r2SCAN+rVV10 run on Ba2BrF3 in #164 finished: magnetization M = 0.0 μ_B/atom
HSEsol run on K2CdSiS4 in #5 finished: magnetization M = 0.0 μ_B/atom
r2SCAN+rVV10 run on La4O4Te3I4 in #3 finished: magnetization M = 0.0 μ_B/atom
PBE run on Li-Mg-Bi compound Li4MgBi2 in #24 finished: magnetization M = 0.0 μ_B/atom
r2SCAN+rVV10 run on silver aluminum chloride AgAlCl4 in #82 finished: magnetization M = 0.0 μ_B/atom
r2SCAN run on NaCa2N6 in I4/mmm finished: magnetization M = 0.0 μ_B/atom
r2SCAN run on La-Mg-Cu-Cd compound La4Mg2CuCd in #123 finished: magnetization M = 0.1 μ_B/atom
PBE run on Zr-Fe-Al compound Zr2FeAl3 in #166 finished: magnetization M = 0.3 μ_B/atom